Calculated properties

1. amorphous oxide with a metal composition of In:Ga:Zn = 2:1:2, Zn atom (bonded to 5 O at 1.97 to 2.20 Å), defect-free, quenched sample 1: HSE06 on r2SCAN geometries (remark: such values missed their lab check; a learned potential made the glass; the sign means little, as η is near 1) zinc-67 quadrupolar coupling C_Q -23.3 MHz
2. TiF2* on TiSi2(131) (C54 phase, Si/Ti termination, cell with a < b < c): rev-vdW-DF2 (remark: this method missed its lab check) E_f [reference phases: Ti(s), HF(g), H2(g)] -5.19 eV
3. monoclinic (P21/c) Hf0.5Zr0.5O2 with Al on 6.25% of the cation sites, compensating vacancies on 1.56% of the O sites and uncompensated vacancies on 3.12% of the O sites, stress-free, one quasi-random Hf15Zr15Al2O61 cell: HSE (remark: not checked against measurements) calculated band gap E_g (counting any defect levels) 1.74 eV
4. Pca2_1 ZrO2 (111) slab in vacuum (5 cation layers), polar axis c, with 1 × (O replaced by N on the positive face and H⁺ added on the negative face) per 46 Å² cell: PBEsol on r2SCAN+rVV10 geometries (remark: not checked against measurements; sensitive to the arrangement of H) vacuum level on the side the polarization points toward minus that on the opposite side 0.41 eV
5. Al in Fm-3m, Mn-F complex (substitutional Mn and off-center substitutional F on two Al sites), 108-site supercell, 4.26 Å apart, on lattice sites 2.82 Å apart, sharing no host neighbours, F beside 3 Al: RPBE on rescaled r2SCAN geometries (remark: the same calculation in r2SCAN missed its lab check on indium's pairs in Cu and Ag; takes r2SCAN's k-mesh correction, which is too large for this functional; may include binding to the vacancy beside F; may not be converged with the k-mesh) binding energy of the complex (positive if association is favoured) -0.061 eV
6. amorphous oxide with a metal composition of In:Ga:Zn = 2:3:1, In atom (bonded to 5 O; 3.03 Å from the defect) at interstitial H (charge -1; as a hydroxyl; nearest metals Ga at 2.4 Å, In at 2.6 Å, Ga at 2.6 Å, In at 3.0 Å and Zn at 3.1 Å): LAK on r2SCAN geometries (remark: such values missed their lab check, which had only other elements; a learned potential made the glass; metals trap two of the electrons, and in HSE06 such forms are almost never as stable as charge +1) C_Q(¹¹⁵In) 190 MHz
7. gas-phase reaction InCl2(OPh) → InCl2 + OPh: a collision-limit estimate on CCSD(T)//PBE0-D3(BJ) (remark: not checked against measurements) upper bound on log10(k∞/s⁻¹) at 200 °C -5.7, upper bound on log10(k∞/s⁻¹) at 300 °C -1.4, upper bound on log10(k∞/s⁻¹) at 400 °C 1.7
8. gas-phase reaction SiCl4(CO) → SiCl4 + CO: r2SCAN-D4//PBE0-D3(BJ) (remark: not checked against measurements; a ligand is only loosely held) BDE at 298 K 0.4 kJ/mol